Calculated properties

antipolar orthorhombic (Pbca) HfO2 with Al on 12.5% of the cation sites, Ce on 6.25% of the cation sites and compensating vacancies on 3.12% of the O sites, stress-free, one quasi-random Hf26Al4Ce2O62 cell by DFT (PBEsol) (remark: not checked against measurements) -> shortest edge of the pseudocubic cell 5.002 Å, middle edge of the pseudocubic cell 5.040 Å, longest edge of the pseudocubic cell 5.149 Å
single O vacancy near where Al$_2$O$_3$ meets the As-terminated (001) face of In$_{0.5}$Ga$_{0.5}$As, 3.6 Å into the amorphous Al2O3 from interface 1, the upper As-terminated (001) face of In0.5Ga0.5As against Al2O3, at a site bonded to 3 Al by HISS (remark: one site in one model; shallow levels aren't counted) -> stable charge across the gap of In0.5Ga0.5As 0.00 e